We ran PBEsol on substitutional Pb on the Si site (Pb_Si) (site 4 of 4) in Sn3Si4Ge7 (Imm2, No. 44) (1 in every 8 substituted) and found that its average DOS within approximately ±0.4 eV of the Fermi level is 0.077 states/eV per atom.
We ran MS-B86bl on substitutional Zr on the Y site (Zr_Y) in Ga2Co2Y (Cmme, No. 67) (1 in every 6 substituted) and found that its average DOS within approximately ±0.4 eV of the Fermi level is 0.678 states/eV per atom.